{"compound": "GeSbTa", "system": "(100)-oriented film, ≈7-Å-thick layer with the outermost Ta substituted by Nb, indices in the ordered crystal's lattice basis", "method": "HSE06", "density of states within about 0.2 eV of the Fermi energy [states/eV per atom]": 0.616}
{"compound": "GePd₂Pt₂Si", "space_group": "No. 74", "method": "PBEsol", "enthalpy of formation [eV atom⁻¹]": -0.58}
{"compound": "C₅Ta₂Ti₃", "space_group": "No. 166", "method": "r²SCAN", "density of states within about 0.4 eV of the Fermi energy [states/eV per atom]": 0.250}
{"compound": "Pd2Ge", "space_group": "I4/mmm", "method": "HISS", "density of states within about 0.4 eV of the Fermi energy [states/eV per atom]": 0.246}
{"compound": "(001)-oriented NiRu₄ surface", "space_group": "No. 71", "system": "film 6.5 angstroms in thickness", "method": "SevenNet-0 (machine-learned potential)", "γ_surf [J m⁻²]": 3.11}
{"compound": "HITeZr", "space_group": "No. 160", "system": "two-dimensional crystal, 2-layer", "method": "HISS", "remark": "doubtful", "valence band maximum below the vacuum level [eV]": 3.76}
{"compound": "Ni₂Si₂Zr", "space_group": "No. 139", "system": "vanadium atom occupying a zirconium lattice site, 1-in-5 replacement", "method": "HISS", "density of states within about 0.4 eV of the Fermi energy [states/eV per atom]": 0.325, "DOS spin polarization near EF [%]": 3.30, "net μ_spin per cell [μ_B]": 1.193, "largest local magnetic moment (spin contribution) [μ_B]": 2.487}
{"compound": "Nb2RuTe4", "space_group": "C2/m", "system": "(110) surface, 10.6 Å film", "method": "r²SCAN", "density of states within about 0.2 eV of the Fermi energy [states/eV per atom]": 0.289}
{"compound": "AgPdSc", "space_group": "No. 63", "system": "neutral silver antisite on the palladium site (Ag_Pd), 36-atom supercell", "method": "PBEsol", "density of states within about 0.4 eV of the Fermi energy [states/eV per atom]": 0.473}
{"compound": "(100)-oriented PdPtZr₆ surface", "space_group": "No. 139", "system": "film 7.0 angstroms in thickness", "method": "HSE12s", "remark": "doubtful: it includes the strain energy of another functional's geometry", "γ_surf [J m⁻²]": 1.71}
{"compound": "AsHf₄P₂Sb", "space_group": "No. 187", "method": "r²SCAN+SOC", "density of states within about 0.2 eV of the Fermi energy [states/eV per atom]": 0.198}
{"compound": "(001)-oriented RhV₄ surface", "space_group": "No. 12", "system": "film 7.9 angstroms in thickness", "method": "HISS", "E_vac − EF [eV]": 3.92}
{"compound": "NiPd₂Si₄", "space_group": "No. 12", "method": "LDA (VWN)", "remark": "doubtful: it includes the strain energy of another functional's geometry", "ΔH_mix relative to Pd₃Si₄ (C2/m) and Ni₃Si₄ (C2/m) [meV per atom]": 3.057}
{"compound": "YZn4Ga2", "space_group": "Cmmm", "system": "(110) surface, 7.7 Å film", "method": "PET-MAD-S 1.6 (machine-learned potential)", "γ_surf [J m⁻²]": 1.23}
{"compound": "ZrTiTe3", "space_group": "P21/m", "system": "(010) surface, 7.6 Å film", "method": "HSE06", "calculated smallest valence-to-conduction band gap at the same k-point [eV]": 0.525}
{"compound": "Hf2TiSnS8", "space_group": "P3m1", "method": "r²SCAN+D3(BJ)", "unit-cell edge length a [Å]": 3.591, "lattice constant c [Å]": 23.38}